First-principles data

crystal, symmetry, system, theory, WF [eV]
SnGaAg₂Ba (100) surface, "P4/nmm, #129", slab thickness = 4.7 Å, r²SCAN, 3.26
GaSc₃ (101̄0) surface, "P6₃/mmc, #194", slab thickness = 10.7 Å, LDA, 3.43
Ir₂Ba (001) surface, "P4₃32, #212", slab thickness = 5.0 Å, PBEsol, 3.26
Fe5Al4Si, P4/mmm, "(101) surface, 5.5 Å film", r²SCAN, 4.00
CaIrO₃ (calcium iridate), "Cmcm, #63", "(110) face, slab thickness = 12.1 Å", PBEsol, 4.79
In₄CuNi, -, "film, in (101) orientation,, approx. thickness: 7 Å, orientation: {111} (parent cubic basis), substitution: Au for outermost In", HSE06, 4.79
Co3Zn, P-6m2, "(11-20) surface, 7.5 Å film", PBEsol, 4.46
RhCa₂N₂ (001) surface, "I4/mmm, #139", slab thickness = 6.1 Å, r²SCAN, 2.42
Sc₆AsS₅ (010) surface, "C2/m, #12", slab thickness = 11.0 Å, r2SCAN+rVV10, 2.91
OsCeSi₃ (100) surface, "I4mm, #107", slab thickness = 10.4 Å, PBEsol, 4.26
ZnRhRuV (110) surface, "F4̄3m, #216", slab thickness = 6.3 Å, HISS+SOC, 4.55
ZrRhCuIn, -, "(110) film, about 9 Å thick", HSE12+SOC, 3.98
Hf4MoPd, P4/mmm, "(110) surface, 9.4 Å film", rMS-RPBEl, 4.09
Sn₂InTe₄ (110) surface, "I4̄2d, #122", slab thickness = 3.7 Å, WC, 4.92
Sn₂Ni₈Sb (001) surface, "Immm, #71", slab thickness = 16.4 Å, r2SCAN+rVV10, 4.62
SrMgPtGa2, Imm2, "(100) surface, 4.4 Å film", TM, 2.83